DFT results

WOs3 intermetallic [Pnma, orthorhombic]
functional: DFT (PBE)
formation energy: 0.02 eV/atom

KAg2BS3 [P2/c, monoclinic]
functional: r2SCAN+rVV10
formation energy: -0.59 eV/atom

tetragonal lithium lutetium fluoride
functional: PBE0
formation energy: -3.89 eV/atom

K2VBr4F2 [I4/mmm, tetragonal]
functional: r2SCAN+U
formation energy: -1.98 eV/atom

Th7Fe3 intermetallic [P63mc, hexagonal]
functional: r2SCAN meta-GGA
formation energy: 0.07 eV/atom

LuCo3Be2 intermetallic [P6/mmm, hexagonal]
functional: DFT (PBE)
formation energy: -0.28 eV/atom

thallium tungstate (Tl2WO4) [C2/m, monoclinic]
functional: DFT (PBE)
formation energy: -1.66 eV/atom
lab value: Tl2WO4 (phase not stated): formation enthalpy = -1.716 eV/atom (298 K)

Ba3Fe4Ni2As6 (barium iron nickel arsenide) [C2/m, monoclinic]
functional: r2SCAN meta-GGA
formation energy: -0.70 eV/atom

Ba2CoFeO6 (barium cobalt iron oxide) [P4mm, tetragonal]
functional: r2SCAN+U
formation energy: -1.98 eV/atom

RbLiHfO3 (rubidium lithium hafnium oxide) [Cmcm, orthorhombic]
functional: r2SCANh
formation energy: -2.85 eV/atom

MoHCl2 [Cmcm, orthorhombic]
functional: r2SCAN+U+rVV10
formation energy: -0.72 eV/atom

BeGaReO6 (beryllium gallium rhenium oxide) [P21212, orthorhombic]
functional: r2SCAN+rVV10
formation energy: -2.04 eV/atom

cesium stannate (Cs2SnO3) [Cmcm, orthorhombic]
functional: r2SCAN meta-GGA
formation energy: -1.75 eV/atom

Ce2MgOs intermetallic [P4/mmm, tetragonal]
functional: r2SCAN meta-GGA
formation energy: -0.09 eV/atom

YZnSn intermetallic [P-6m2, hexagonal]
functional: r2SCAN meta-GGA
formation energy: -0.62 eV/atom

Mn5VO8 (manganese vanadium oxide) [P-1, triclinic]
functional: r2SCAN+U
formation energy: -2.14 eV/atom